{"compound": "ordered Hg0.375Zn0.625S0.5Se0.5", "space_group": "Pm, monoclinic", "system": "neutral V_Se center (site 2 of 4), 32-atom supercell", "method": "hybrid DFT (HSE06)", "calculated max. energy gap near EF [eV]": 1.939, "calculated gap between the highest occupied and lowest unoccupied levels [eV]": 1.939}
{"compound": "(11-20) Ir1 La1 O6 Sb1 surface", "space_group": "P312, trigonal", "system": "10.6 Å slab", "method": "HSEsol", "remark": "doubtful: this k-mesh is coarse for a metal", "E_vac − E_CBM [eV]": 5.25}
{"compound": "ordered LaZnSi0.5Ge0.5", "space_group": "C222_1, orthorhombic", "method": "SOGGA", "near-Fermi-level density of states (DOS, window half-width ≈ 0.4 eV) [states/eV per atom]": 0.549, "mixing energy relative to LaZnSi and LaZnGe in the I-4m2 structure [meV per atom]": 1.002}
{"compound": "Ca2Ag", "space_group": "Pnma", "system": "(110) surface, 5.3 Å film", "method": "DFT (PBEsol)", "remark": "doubtful", "near-Fermi-level density of states (DOS, window half-width ≈ 0.2 eV) [states/eV per atom]": 0.746}